First-principles data

| formula | case | method | new chlorine–lanthanum bond length in the product [Å] |
|---|---|---|---|
| LaF3 (0001) | ligand transfer F* + BCl3 → Cl* + BFCl2, which hands Cl to a top La atom (originally bonded to 9 F), 1.33 nm² cell | r2SCAN+rVV10 | 2.92 |